DFT results

rutile SnO₂, arsenic replacing tin (AsSn)
functional: a hydrogen-like model (on r2SCAN's band mass)
remark: a hydrogen-like estimate
DD-RSH-CAM donor ionization energy: 0.03 eV
DD-RSH-CAM energy separation between the deepest defect level and the nearer of the VBM and CBM: 0.03 eV

HgCd2Se3 (Cc), Hg on Cd's site
functional: the study of a defect in DD-RSH-CAM (with r2SCAN+rVV10's lattice and size correction)
DD-RSH-CAM donor ionization energy: 1.25 eV
DD-RSH-CAM energy separation between the deepest defect level and the nearer of the VBM and CBM: 0.02 eV

GaN, interstitial copper (Cuᵢ)
functional: a hydrogen-like model (on r2SCAN's band mass)
remark: a hydrogen-like estimate
DD-RSH-CAM donor ionization energy: 0.03 eV

MgAl₂Se₂S₂ (R3̄m), sodium replacing aluminum (NaAl)
functional: the study of a defect in DD-RSH-CAM (with r2SCAN+rVV10's lattice and size correction)
DD-RSH-CAM donor ionization energy: 2.75 eV
defect acceptor ionization energy EA − EV from DD-RSH-CAM: 1.75 eV
DD-RSH-CAM energy separation between the deepest defect level and the nearer of the VBM and CBM: 1.75 eV

Ge8Se7S (P-1), interstitial Cu
functional: the study of a defect in DD-RSH-CAM (with r2SCAN+rVV10's lattice and size correction)
DD-RSH-CAM donor ionization energy: 0.07 eV
DD-RSH-CAM energy separation between the deepest defect level and the nearer of the VBM and CBM: 0.07 eV

LaV₃O₉ (P2₁/m), titanium replacing vanadium (Ti(V))
functional: the study of a defect in DD-RSH-CAM (with r2SCAN's lattice and size correction)
DD-RSH-CAM donor ionization energy: 3.77 eV
defect acceptor ionization energy EA − EV from DD-RSH-CAM: 2.80 eV
DD-RSH-CAM energy separation between the deepest defect level and the nearer of the VBM and CBM: 2.80 eV

YAG (Y₃Al₅O₁₂) (Ia3̄d), oxygen self-interstitial (Oᵢ)
functional: the study of a defect in DD-RSH-CAM (in r2SCAN's lattice)
DD-RSH-CAM donor ionization energy: 5.76 eV
defect acceptor ionization energy EA − EV from DD-RSH-CAM: 4.85 eV
DD-RSH-CAM energy separation between the deepest defect level and the nearer of the VBM and CBM: 3.30 eV

MgHgSn₂As₄ (I4̄), tin-on-mercury antisite defect (SnHg)
functional: a hydrogen-like model (on r2SCAN+rVV10's band mass)
remark: a hydrogen-like estimate
DD-RSH-CAM donor ionization energy: 0.00 eV
DD-RSH-CAM energy separation between the deepest defect level and the nearer of the VBM and CBM: 0.01 eV